Simulation summary

We ran r2SCAN with HSE06 band edges on the 3C-SiC(001)/HfGe interface (remark: this method failed its lab check) and found that its φ_Bn is 0.35 eV and its φ_Bp is 1.87 eV.
We ran r2SCAN+rVV10 with HSE06 band edges on the 4H-structured SiC(10−10)/Ag(111) interface and found that its φ_Bn is 1.78 eV. When Ag on SiC (6H) is measured, the Schottky barrier for electrons is 1.5 eV (n-type, interface layer suspected, C-V).
When LuMg(100) (Pm-3m) on an InN(10-10) (P63mc) substrate is calculated with r2SCAN+rVV10 with HSE06 band edges (remark: this method failed a lab check: a barrier's change between two metals on one substrate), the φ_Bn is -1.15 eV and the φ_Bp is 1.83 eV.
When a Zr0.6Ta0.4O2.2/GaAs stack is calculated with r2SCAN with hybrid band edges (remark: a learned potential made the glass; this method failed its lab check), the conduction-band offset ΔE_c (barrier for electrons) is 1.316 eV and the valence-band offset ΔE_v (barrier for holes) is 2.94 eV.